Calculated properties

Q: What does r²SCAN give for Pt2PdSi in Cmcm, orthorhombic?
A: The ⟨σ_abs⟩/V over the 700–1350 nm band for a small sphere in H₂O is 5.5 μm² per μm³ and the ⟨σ_abs⟩/V over the 400–700 nm band for a small sphere in H₂O is 18.4 μm² per μm³.

Q: What does r²SCAN give for BaPdGe3 in I4mm, tetragonal?
A: The ⟨σ_abs⟩/V over the 700–1350 nm band for a small sphere in H₂O is 6.4 μm² per μm³ and the ⟨σ_abs⟩/V over the 400–700 nm band for a small sphere in H₂O is 14.6 μm² per μm³.

Task: estimate the PBE result for Mg2PtCd in Fm-3m (wavelength: 633, thickness: 10).
Answer: ⟨σ_abs⟩/V over the 700–1350 nm band for a small sphere in H₂O 3.5 μm² per μm³ and mean interband contribution to Im ε between 800 and 2500 nm 21.9

Task: estimate the r²SCAN result for Ir3Pd3Pt4H2 in R-3m, rhombohedral.
Answer: ⟨σ_abs⟩/V over the 700–1350 nm band for a small sphere in H₂O 1.9 μm² per μm³ and ⟨σ_abs⟩/V over the 400–700 nm band for a small sphere in H₂O 11.4 μm² per μm³

Q: What does r²SCAN give for CaRhAs in Pnma, orthorhombic?
A: The ⟨σ_abs⟩/V over the 700–1350 nm band for a small sphere in H₂O is 8.9 μm² per μm³ and the ⟨σ_abs⟩/V over the 400–700 nm band for a small sphere in H₂O is 18.7 μm² per μm³.

Q: What does r²SCAN give for Heusler LiNi2Ge?
A: The ⟨σ_abs⟩/V over the 700–1350 nm band for a small sphere in H₂O is 7.8 μm² per μm³ and the ⟨σ_abs⟩/V over the 400–700 nm band for a small sphere in H₂O is 25.2 μm² per μm³.

Task: estimate the PBEsol result for NiSnTe in F-43m, cubic (wavelength: 633, thickness: 10).
Answer: ⟨σ_abs⟩/V over the 700–1350 nm band for a small sphere in H₂O 3.6 μm² per μm³ and mean interband contribution to Im ε between 800 and 2500 nm 58.3

Task: estimate the PBEsol result for Rh2IrPt4Cu2 in Immm, orthorhombic (wavelength: 633, thickness: 10).
Answer: ⟨σ_abs⟩/V over the 700–1350 nm band for a small sphere in H₂O 2.0 μm² per μm³ and mean interband contribution to Im ε between 800 and 2500 nm 91.2

Task: estimate the r²SCAN result for Zr2Ag in I4/mmm, tetragonal.
Answer: ⟨σ_abs⟩/V over the 700–1350 nm band for a small sphere in H₂O 4.2 μm² per μm³ and ⟨σ_abs⟩/V over the 400–700 nm band for a small sphere in H₂O 13.2 μm² per μm³

Q: What does PBE give for Zr3Tc2Zn in P-3m1, trigonal (wavelength: 633, thickness: 10)?
A: The ⟨σ_abs⟩/V over the 700–1350 nm band for a small sphere in H₂O is 3.8 μm² per μm³ and the mean interband contribution to Im ε between 800 and 2500 nm is 40.8.

Q: What does PBEsol give for IrSn in P213, cubic (wavelength: 633, thickness: 10)?
A: The ⟨σ_abs⟩/V over the 700–1350 nm band for a small sphere in H₂O is 3.6 μm² per μm³ and the mean interband contribution to Im ε between 800 and 2500 nm is 28.6.

Q: What does PBEsol give for LiNiSn in R-3m, rhombohedral (wavelength: 633, thickness: 10)?
A: The ⟨σ_abs⟩/V over the 700–1350 nm band for a small sphere in H₂O is 5.6 μm² per μm³ and the mean interband contribution to Im ε between 800 and 2500 nm is 28.3.

Q: What does r²SCAN+rVV10 give for Ag2Te3Se in P-3m1, trigonal?
A: The ⟨σ_abs⟩/V over the 700–1350 nm band for a small sphere in H₂O is 2.4 μm² per μm³ and the ⟨σ_abs⟩/V over the 400–700 nm band for a small sphere in H₂O is 10.0 μm² per μm³.

Task: estimate the r²SCAN+rVV10 result for Nb6PdAu in Pm-3, cubic.
Answer: ⟨σ_abs⟩/V over the 700–1350 nm band for a small sphere in H₂O 3.0 μm² per μm³ and ⟨σ_abs⟩/V over the 400–700 nm band for a small sphere in H₂O 10.0 μm² per μm³

Q: What does r²SCAN give for CaMgPd in Pnma?
A: The ⟨σ_abs⟩/V over the 700–1350 nm band for a small sphere in H₂O is 4.6 μm² per μm³ and the ⟨σ_abs⟩/V over the 400–700 nm band for a small sphere in H₂O is 31.5 μm² per μm³.